AgCuSi₂Sr (I-4m2, No. 119) was studied in SevenNet-l3i5 (machine-learned potential), where its ΔH_f equals -0.3 eV/atom.
Within PBEsol, PdAuMg (I4mm) is found to have a ΔH_f of -0.5 eV/atom.
Within MACE-MPA-0 (machine-learned potential), AgScSe₃Zn (Cm, No. 8) is found to have a ΔH_f of -0.9 eV/atom.
Li₂PRbS₄ (I-42m, No. 121) was studied in PET-OMat-S (machine-learned potential), where its ΔH_f equals -1.0 eV/atom.